Calculated properties

HSE06 hybrid DFT predicts that Y₂FeGa₆ (Fm-3m) has a calculated energy band gap of 0.00 eV.
DFT (PBEsol) gives Sc replacing Ti in TiSiC₂ (Pmc2₁) (on 1 of 8 sublattice sites) a ΔE_sub of 0.64 eV.
r²SCAN-L predicts that the (1 1 0) surface plane of MoIr (P4/mmm) (t_film = 9.7 Å) has a density of states within about 0.2 eV of the Fermi energy of 0.969 states/eV per atom.
HSE06 hybrid DFT predicts that La₂Zn₃AlGe₄ (P-4m2) (remark: doubtful) has a density of states within about 0.4 eV of the Fermi energy of 0.292 states/eV per atom.